Computed values

| Formula | Theory | Remark | Result |
|---|---|---|---|
| a-GeSbTe (atomic ratio Ge:Sb:Te = 9:29:62) | r2SCAN+rVV10 | a learned potential made the glass | specific heat capacity in the harmonic approximation at 100 K 0.172 J g⁻¹ K⁻¹; specific heat capacity in the harmonic approximation at 150 K 0.189 J g⁻¹ K⁻¹; specific heat capacity in the harmonic approximation at 200 K 0.196 J g⁻¹ K⁻¹; specific heat capacity in the harmonic approximation at 250 K 0.200 J g⁻¹ K⁻¹; specific heat capacity in the harmonic approximation at 300 K 0.202 J g⁻¹ K⁻¹; specific heat capacity in the harmonic approximation at 400 K 0.204 J g⁻¹ K⁻¹ |
| amorphous As21Ge5Te74 | r2SCAN+rVV10 | a learned potential made the glass | specific heat capacity in the harmonic approximation at 500 K 0.217 J g⁻¹ K⁻¹; specific heat capacity in the harmonic approximation at 600 K 0.218 J g⁻¹ K⁻¹ |
| a-Al30.2Na16.3O53.5 | r2SCAN+rVV10 | a learned potential made the glass | specific heat capacity in the harmonic approximation at 500 K 1.04 J g⁻¹ K⁻¹; specific heat capacity in the harmonic approximation at 600 K 1.09 J g⁻¹ K⁻¹ |
| a-GeTeSe (atomic ratio Ge:Te:Se = 39:7:54) | r2SCAN+rVV10 | a learned potential made the glass | specific heat capacity in the harmonic approximation at 500 K 0.306 J g⁻¹ K⁻¹; specific heat capacity in the harmonic approximation at 600 K 0.308 J g⁻¹ K⁻¹ |